{"formula": "RbAlP", "sg": "C2/m", "case": "-0.8% uniaxial strain along [010]", "xc": "HSE06", "mean electron effective mass [m_e]": 0.45}
{"formula": "Cd1 La2 Mn1 O6", "sg": "R-3", "xc": "HLE17", "mean electron effective mass [m_e]": 1.93}
{"formula": "manganese fluorotitanate", "sg": "Fm-3m", "case": "(111)-plane biaxial strain: -1%", "xc": "r2SCAN", "remark": "doubtful", "mean electron effective mass [m_e]": 3.42}
{"formula": "As2 Ga5 P1 Sb2", "sg": "I-4m2", "xc": "r2SCAN", "mean electron effective mass [m_e]": 0.04}
{"formula": "Be1 Mg3 S6 Zn2", "sg": "Cm", "xc": "PBEsol", "mean electron effective mass [m_e]": 0.24}
{"formula": "Hf1 S5 Se1 Zr1", "sg": "Pm", "xc": "LDA", "mean electron effective mass [m_e]": 0.64}
{"formula": "Bi2 Cl1 O4 Sc1", "sg": "P4/mmm", "xc": "PBEsol", "mean electron effective mass [m_e]": 0.25}
{"formula": "tristrontium tungstate", "sg": "C2/m", "xc": "r2SCAN", "mean electron effective mass [m_e]": 1.00}
{"formula": "tetragonal tungstic oxide", "sg": "P4/ncc", "case": "+1.5% strain applied along the [001] axis", "xc": "r2SCAN", "remark": "doubtful", "mean electron effective mass [m_e]": 0.31, "lab value": "unstrained WO3 (P21/c): electron mass = 0.9 m_e (298 K, approximate value)"}
{"formula": "InGa7Se7S", "sg": "P3m1", "case": "at 6 GPa", "xc": "PBEsol+D3", "mean electron effective mass [m_e]": 0.32}
{"formula": "ytterbium oxide chloride", "sg": "R-3m", "xc": "HSE06+D3", "mean electron effective mass [m_e]": 1.22}
{"formula": "Ge1 Se3 Tl2", "sg": "P-1", "case": "(001)-plane biaxial strain: -0.75%", "xc": "r2SCAN", "mean electron effective mass [m_e]": 0.42}
{"formula": "F2 O9 Pb2 Ti4", "sg": "C2/m", "case": "(010)-plane biaxial strain: -1%", "xc": "r2SCAN", "mean electron effective mass [m_e]": 1.79}
{"formula": "Cd1 Cs1 Mg3 P3", "sg": "Pmm2", "xc": "PBEsol", "mean electron effective mass [m_e]": 0.34}
{"formula": "Cd3 S3 Se2 Zn2", "sg": "R3m", "xc": "r2SCAN", "mean electron effective mass [m_e]": 0.14}
{"formula": "Ca1 O5 Sn2", "sg": "C2/c", "xc": "r2SCAN", "mean electron effective mass [m_e]": 0.32}
{"formula": "C3H6N10O3", "sg": "P1", "case": "at a pressure of 6 GPa", "xc": "rVV10", "remark": "doubtful", "mean electron effective mass [m_e]": 4.63}
{"formula": "H1 La2 Li1 O3", "sg": "Immm", "case": "shear strain of +1.5% between the [100] and [010] directions", "xc": "r2SCAN", "mean electron effective mass [m_e]": 0.67}
{"formula": "Ga4B3P7", "sg": "Imm2", "case": "on the lattice of Al4B3P7", "xc": "r2SCAN", "mean electron effective mass [m_e]": 0.33}
{"formula": "strontium trisulfide", "sg": "Aea2", "xc": "LDA", "mean electron effective mass [m_e]": 0.62}
{"formula": "Au2 Se4 Si1 Zn1", "sg": "Pmn2_1", "case": "-3% strain along [001], no Poisson relaxation", "xc": "r2SCAN", "remark": "doubtful", "mean electron effective mass [m_e]": 0.35}
{"formula": "cyclododecasulfur (elemental sulfur)", "xc": "rev-vdW-DF2", "mean electron effective mass [m_e]": 0.60}
{"formula": "Al3 F4 S4 Sc1", "sg": "P3m1", "xc": "HSEsol", "mean electron effective mass [m_e]": 0.83}
{"formula": "rhombohedral dibismuth tritelluride", "xc": "r²SCAN+D3(BJ)", "mean electron effective mass [m_e]": 0.12, "lab value": "electron mass = 0.58 m_e (tetradymite, density-of-states)"}
{"formula": "MnGe4S5", "sg": "I4", "xc": "PBEsol", "remark": "not the ground state; doubtful: the gap is so narrow that the bands may be inverted", "mean electron effective mass [m_e]": 0.23}
{"formula": "IrSbP", "sg": "P21/c", "xc": "r2SCAN", "mean electron effective mass [m_e]": 1.42}
{"formula": "Hf3 O10 Pb4", "sg": "I4/mmm", "case": "constrained to the Ba4Hf3O10 lattice", "xc": "PBEsol", "mean electron effective mass [m_e]": 0.39}
{"formula": "C4H6N4O3S2", "sg": "P-1", "case": "at a pressure of 1 GPa", "xc": "HSE06+D3", "mean electron effective mass [m_e]": 2.59}
{"formula": "Sn3PtS7Te", "sg": "R3m", "case": "+1% uniaxial strain along [0001]", "xc": "HLE17", "remark": "doubtful", "mean electron effective mass [m_e]": 0.60}
{"formula": "SnHgZn2S4", "sg": "I-42m", "case": "-1% biaxial strain in the (001) plane", "xc": "WC", "remark": "doubtful", "mean electron effective mass [m_e]": 0.37}
{"formula": "Ba1 Li2 S1 Se2 Sn1 Te1", "sg": "Cm", "xc": "AM05", "mean electron effective mass [m_e]": 0.44}
{"formula": "Cl2 H1 Na1", "sg": "Pnnm", "case": "+4.5% strain applied along the [010] axis", "xc": "LDA", "mean electron effective mass [m_e]": 0.42}